Formula & Case & Functional & Remark & Segregation energy from its most stable site in bulk Cu (negative if bound) [eV] \\
\hline
interstitial C at the asymmetric 52.2° grain boundary (3 -4 0)/(2 -11 10) (Σ75) in fcc Cu & site ranked 1 of 70 from the most stable by a learned potential, 1.04 solute atoms per nm² & DFT-r2SCAN & not checked against measurements & -1.02 \\